DFT results

Formula, Symmetry, Case, Method, Result
orthorhombic calcium silicon nitride, "P212121, no. 19", -, r²SCAN, formation enthalpy -1.45 eV/atom
CsMgSb, P4/nmm, -, r2SCAN+rVV10, volume 35.7 Å³/atom
TaWMoAl, Pmmm, (102) surface, r²SCAN, work function 4.38 eV
tetragonal Ti3Ga2N2, "I4/mmm, no. 139", -, r²SCAN, formation enthalpy -1.07 eV/atom
NaBiTe2, R-3m, interstitial H, r2SCAN+rVV10, interstitial hydrogen binding energy -1.56 eV; ΔV on adding one H atom 12.7 Å3; net cell magnetic moment change ΔM for one added H atom 0.93 μB
Fe15Co12Cu2Ga3, R-3m, -, r²SCAN, net spin moment 2.07 μB per atom
cubic MgTaCoZn, "F-43m, no. 216", -, r²SCAN, formation enthalpy 0.13 eV/atom
monoclinic Rb2BeGeTe2Se2, "C2/c, no. 15", -, r2SCAN+rVV10, volume 32.7 Å³/atom